Computed values

germanium (100)-(2×1) whose dimers each carry one SH and one hydrogen, with all SH on one side of the row, recoil ejection of H from the surface, outward normal impulse on an outermost hydrogen atom bound to 1 surface sulfur atom, recoil energy 4.562 eV, one trajectory in a 1.28 nm² simulation cell at 0 K by r²SCAN molecular dynamics → site-projected magnetic moment of the H (atomic spheres) at 1.86 fs 0.00 μB, site-projected magnetic moment of the H (atomic spheres) at 3.95 fs 0.00 μB, site-projected magnetic moment of the H (atomic spheres) at 6.58 fs 0.22 μB, site-projected magnetic moment of the H (atomic spheres) at 11.15 fs 0.33 μB, site-projected magnetic moment of the H (atomic spheres) at 18.01 fs 0.37 μB
modified H:Si(110), 1 ML H on top Si sites plus 4.8 H per nm², recoil ejection of H from the surface, outward normal impulse on an outermost hydrogen atom bound to 1 surface silicon atom, recoil energy 4.049 eV, one trajectory in a 1.25 nm² simulation cell at 0 K by r²SCAN molecular dynamics → site-projected magnetic moment of the H (atomic spheres) at 2.03 fs 0.00 μB, site-projected magnetic moment of the H (atomic spheres) at 4.65 fs 0.00 μB, site-projected magnetic moment of the H (atomic spheres) at 8.5 fs 0.32 μB, site-projected magnetic moment of the H (atomic spheres) at 13.92 fs 0.35 μB
hydroxylated (001) surface of monoclinic HfO₂ with 7.6 bridging OH per nm², recoil ejection of H from the surface, outward normal impulse on an outermost hydrogen atom bound to 1 surface oxygen atom, recoil energy 6.641 eV, one trajectory in a 1.06 nm² simulation cell at 0 K by r²SCAN molecular dynamics → site-projected magnetic moment of the H (atomic spheres) at 1.57 fs 0.00 μB, site-projected magnetic moment of the H (atomic spheres) at 3.53 fs 0.00 μB, site-projected magnetic moment of the H (atomic spheres) at 6.69 fs 0.29 μB, site-projected magnetic moment of the H (atomic spheres) at 11.82 fs 0.37 μB, site-projected magnetic moment of the H (atomic spheres) at 17.66 fs 0.38 μB